* Fe3ZnAl4 [P4/mmm, #123], neutral C at an interstitial site, 32-atom simulation cell: BEEF-vdW (remark: doubtful) density of states within about 0.4 eV of the Fermi level 0.574 states/eV per atom, spin polarisation near the Fermi level -12.14 %, net spin moment of the cell 4.726 μB, largest spin moment on one atom 1.416 μB
* CdZn2Se3 [Cc]: GW (G₀W₀@r2SCAN) computed band gap 2.15 eV
* ScNi2P2 [P-3m1, #164], neutral P self-interstitial, 30-atom host supercell, chemical potentials taken from the elemental phases: r²SCAN formation energy 1.65 eV
* Rh2Co5RuNi4 [Cm, #8]: r2SCAN+rVV10 (remark: doubtful: it includes the strain energy of another functional's geometry) formation energy 0.04 eV/atom
* Mg2Zr2Zn [I4/mmm, #139]: r²SCAN formation energy -0.11 eV/atom
* Y2Mo2Ge2C [C2/m]: GGA-PBEsol elastic Debye temperature 404.2 K
* RuCuO4 [P21/c, #14]: GGA-PBEsol lowest optical phonon at the zone centre (negative if imaginary) 120.4 cm⁻¹
* Nb5Mo4Cu [P4/mmm], (101) surface, 9.4 Å film: GGA-PBEsol surface energy 3.21 J/m2
* HBiSe2O6 [Cmc21, #36], two-dimensional (2D) nanosheet, 1L: r2SCAN+D3(BJ) (remark: doubtful) ionization potential 6.75 eV
* TiCu2Al [Fm-3m], (110) surface, 8.4 Å film: r²SCAN mean distance to the nearest neighbour 2.554 Å, distance between the film's outermost nuclei 6.412 Å, shortest distance between two atoms 2.537 Å
* MnFe2Ni [P-6m2, #187], (11-20) facet, d_slab = 4.9 Å: GGA-PBEsol density of states within about 0.2 eV of the Fermi level 1.299 states/eV per atom, spin polarisation near the Fermi level -21.86 %
* NiSeS [P213, #198], (0 0 1) facet, d_slab = 5.7 Å: LDA (remark: doubtful: it includes the strain energy of another functional's geometry) surface energy 0.69 J/m2
* NiSi [Pmmn]: LDA density of states within about 0.4 eV of the Fermi level 0.286 states/eV per atom
* ordered Sn0.5Ge0.5O2 [Pmmm, #47], (0 0 1) facet, d_slab = 9.8 Å: LDA (remark: doubtful: it includes the strain energy of another functional's geometry) surface energy 1.30 J/m2
* platinum [Fm-3m, #225], substitutional Mg impurity, 1 in every 27 substituted: TM (remark: doubtful: it includes the strain energy of another functional's geometry) substitution energy -2.29 eV
* Pd3Au2In2 [R-3m, #166], neutral vacancy on the In sublattice, 28-atom simulation cell: r2SCAN+SOC density of states within about 0.4 eV of the Fermi level 0.377 states/eV per atom
* Ir4RhAl5 [P4/mmm]: r²SCAN formation energy -1.09 eV/atom
* ordered In0.2Al0.8P [I-4, #82]: rMS-RPBEl (remark: doubtful: it includes the strain energy of another functional's geometry) formation energy -0.57 eV/atom
* Ge3As2P [C2/m], neutral Ge vacancy (next to 3 As and 1 Ge), 36-atom cell: HSE06+D3(BJ) (remark: doubtful: the cell, or its vacuum, may be too small for this result) computed widest gap near the Fermi level 0.326 eV, computed gap between filled and empty levels 0.000 eV
* Sc4ZrAg5 [P4/mmm, #123]: PET-OMat-S (machine-learned potential) bulk modulus 82 GPa
* Ba2CaAg2S4 [C2/m, #12], (0 1 0) facet, d_slab = 8.1 Å: HSE computed smallest direct gap 1.896 eV
* Ti3Ta3Si4 [C2, #5], neutral vacancy on the Ti sublattice (site 2 of 2), 30-atom simulation cell: HSE density of states within about 0.4 eV of the Fermi level 0.344 states/eV per atom
* Cd2ZnS2Te [Imm2, #44], (1 0 0) facet, d_slab = 4.1 Å: GGA-PBEsol computed band gap 1.92 eV
* SrB2MnO6 [R-3, #148], neutral Mn antisite on the Sr site, 40-atom host supercell, chemical potentials taken from the elemental phases: HSE formation energy 3.89 eV
* Sb4TeSe3Br4 [P3m1, #156]: optB86b-vdW electron effective mass 0.31 m_e
* BaCu3O4 [Cmmm, #65], Au-for-Cu substitution (site 2 of 2), 1 in every 12 substituted: r²SCAN (remark: doubtful: it includes the strain energy of another functional's geometry) substitution energy 0.98 eV
* kermesite (antimony oxysulfide), two-dimensional (2D) nanosheet, 1L: r²SCAN hole mass (harmonic mean over directions) 2.308 m_e
* Pb2Sn3HgTe6 [P-1, #2], neutral vacancy on the Te sublattice (next to 2 Hg, 1 Pb and 3 Sn), 36-atom simulation cell: r2SCAN+rVV10 density of states within about 0.4 eV of the Fermi level 0.282 states/eV per atom
* Sr3CaZn2 [P4mm], (110) surface, 8.1 Å film: GGA-PBEsol surface energy 0.52 J/m2
* Pd4CuIn [C2/m], Pt substituting for Pd (next to 2 Cu, 3 In and 7 Pd), 1 in 24: GGA-PBEsol substitution energy 0.13 eV
* NbS [P-3m1]: r²SCAN density of states within about 0.4 eV of the Fermi level 0.604 states/eV per atom
* Ga6P5As [P31m, #157], Si-for-P substitution (site 2 of 2), 1 in every 15 substituted: r²SCAN (remark: doubtful) substitution energy 1.93 eV